DFT results

Compound  System  Functional  Remark  Result
amorphous InGaO_x (In/Ga = 2/1)  O atom (bonded to 3 In; 3.42 Å from the defect) at an O vacancy holding one H (charge -1; as H on metal; the missing O was bonded to 2 In and 1 Ga; nearest metals Ga at 1.9 Å, In at 2.2 Å, In at 2.3 Å, In at 3.0 Å and In at 3.6 Å)  DFT-r2SCAN  such values missed their lab check; a learned potential made the glass; it may ionize in a larger cell; metals trap two of the electrons, and in HSE06 such forms are almost never as stable as charge +1; includes a lasting rearrangement of the glass  ¹⁷O NMR quadrupolar coupling parameter C_Q 5.66 MHz; asymmetry η_Q of the quadrupole coupling tensor 0.46
amorphous Ga-Zn oxide (Ga:Zn = 5:1)  O atom (bonded to 2 Ga and 1 Zn at 1.83 to 2.03 Å), defect-free, quenched sample 6  DFT-r2SCAN  such values missed their lab check; a learned potential made the glass  ¹⁷O NMR quadrupolar coupling parameter C_Q 3.99 MHz; asymmetry η_Q of the quadrupole coupling tensor 0.46
amorphous Ga2O3  O atom (bonded to 3 Ga; 2.87 Å from the defect) at interstitial H (charge -1; as a hydroxyl; nearest metals Ga at 2.4 Å, Ga at 2.5 Å, Ga at 2.7 Å, Ga at 2.7 Å and Ga at 2.8 Å)  HSE06 on r²SCAN geometries  such values missed their lab check; a learned potential made the glass; metals trap two of the electrons  ¹⁷O NMR quadrupolar coupling parameter C_Q 4.07 MHz
amorphous In-Ga-Zn oxide (In:Ga:Zn = 3:2:1)  O atom (bonded to 1 In and 2 Ga; 2.59 Å from the defect) at an O vacancy holding one H (charge -1; as H on metal; the missing O was bonded to 1 In, 1 Ga and 1 Zn; nearest metals Zn at 1.9 Å, Ga at 1.9 Å, In at 2.2 Å, Ga at 3.2 Å and In at 3.7 Å)  DFT-r2SCAN  such values missed their lab check; a learned potential made the glass; metals trap two of the electrons, and in HSE06 such forms are almost never as stable as charge +1  ¹⁷O NMR quadrupolar coupling parameter C_Q 5.51 MHz; asymmetry η_Q of the quadrupole coupling tensor 0.55
amorphous In-Zn oxide (In:Zn = 2:1)  O atom (bonded to 3 In and 1 Zn at 2.04 to 2.17 Å) (the lower in coupling of 2 such), defect-free, quenched sample 5  HSE06 on r²SCAN geometries  such values missed their lab check; a learned potential made the glass; the sign means little, as η is near 1  ¹⁷O NMR quadrupolar coupling parameter C_Q -0.97 MHz
a-In–Ga–Zn–O with cation ratio In:Ga:Zn = 5:1:6  O atom (bonded to 3 In and 1 Ga at 2.09 to 2.23 Å), defect-free, melt-quenched sample 6  HSE06 on r²SCAN geometries  such values missed their lab check; a learned potential made the glass  ¹⁷O NMR quadrupolar coupling parameter C_Q -2.14 MHz
amorphous GaZnO_x (Ga/Zn = 1/2)  O atom (bonded to 2 Ga and 1 Zn at 1.86 to 1.89 Å), defect-free, melt-quenched sample 6  HSE06 on r²SCAN geometries  such values missed their lab check; a learned potential made the glass  ¹⁷O NMR quadrupolar coupling parameter C_Q 4.71 MHz
amorphous InGaO_x (In/Ga = 3/1)  O atom (bonded to 3 In; 3.95 Å from the defect) at interstitial H (charge -1; as a hydroxyl; nearest metals In at 2.4 Å, In at 2.6 Å, In at 2.8 Å, In at 2.8 Å and In at 3.5 Å)  LAK on r²SCAN geometries  such values missed their lab check; a learned potential made the glass; it may ionize in a larger cell; metals trap two of the electrons, and in HSE06 such forms are almost never as stable as charge +1; includes a lasting rearrangement of the glass  ¹⁷O NMR quadrupolar coupling parameter C_Q 3.64 MHz